Within MEAM (force field), Fe3Ni2 (C2/m) (-2.25% uniaxial strain along [001]) is found to have an energy relative to the unstrained cell of 5.443 meV/atom and a uniaxial stress, positive in tension of -6.840 GPa. Within MACE-MPA-0 (machine-learned potential), monoclinic AgCrS2 (C2/m, no. 12) (-2.4% biaxial strain in the (001) plane) (remark: doubtful) is found to have an energy relative to the unstrained cell of 9.599 meV/atom and a mean in-plane stress, positive in tension of -3.076 GPa. rhombohedral VAl3O6 (R3, no. 146) (+1% biaxial strain in the (0001) plane) was studied in PET-OMat-S+D3(BJ) (machine-learned potential), where its energy relative to the unstrained cell equals 2.808 meV/atom and its mean in-plane stress, positive in tension equals 4.887 GPa. Within PBE, rhombohedral Pb3Sn2S2Se3 (R-3m, no. 166) (+3% biaxial strain in the (10-10) plane) is found to have an energy relative to the unstrained cell of 12.29 meV/atom and a mean in-plane stress, positive in tension of 2.303 GPa. cubic MgCdIn4O8 (F-43m, no. 216) (-3% uniaxial strain along [110]) was studied in SevenNet-0 (machine-learned potential), where its energy relative to the unstrained cell equals 4.929 meV/atom and its uniaxial stress, positive in tension equals -3.791 GPa. Within PET-OMat-S (machine-learned potential), marcasite-type RuSb2 (+0.75% biaxial strain in the (100) plane) is found to have an energy relative to the unstrained cell of 1.214 meV/atom and a mean in-plane stress, positive in tension of 1.205 GPa. Within MACE-MPA-0+D3(BJ) (machine-learned potential), HfZr3O8 (P-4m2) (+3% biaxial strain in the (001) plane) is found to have an energy relative to the unstrained cell of 33.12 meV/atom and a mean in-plane stress, positive in tension of 14.89 GPa. Within r²SCAN, orthorhombic WMoN2 (Imm2, no. 44) (+1% uniaxial strain along [100]) is found to have an energy relative to the unstrained cell of 1.617 meV/atom and a uniaxial stress, positive in tension of 5.005 GPa. Within SevenNet-0 (machine-learned potential), monoclinic In5AlN3As3 (Cm, no. 8) (+2.25% uniaxial strain along [010]) is found to have an energy relative to the unstrained cell of 1.251 meV/atom and a uniaxial stress, positive in tension of 0.789 GPa. hexagonal FeCo7 (P-6m2, no. 187) (-0.8% biaxial strain in the (0001) plane) was studied in SevenNet-l3i5 (machine-learned potential), where its energy relative to the unstrained cell equals 1.070 meV/atom and its mean in-plane stress, positive in tension equals -1.933 GPa. tetragonal MoWO6 (P4/mmm, no. 123) (+1.5% biaxial strain in the (001) plane, other dimensions held) was studied in PBEsol, where its energy relative to the unstrained cell equals 12.31 meV/atom and its mean in-plane stress, positive in tension equals 9.113 GPa. LaYAl2O6 (I-42m) (-0.8% biaxial strain in the (001) plane) was studied in MACE-MPA-0 (machine-learned potential), where its energy relative to the unstrained cell equals 1.425 meV/atom and its mean in-plane stress, positive in tension equals -2.682 GPa.